Simulation summary

We ran LDA on T′-La2PdO4 (I4/mmm) (remark: doubtful: it includes the strain energy of another functional's geometry) and found that its formation energy is -2.70 eV per atom.
When Cd2 Cs1 F6 Rb1 (Fm-3m) (+2% uniaxial strain along [111], other dimensions held) is calculated with PBE, the theoretical smallest direct gap is 3.154 eV.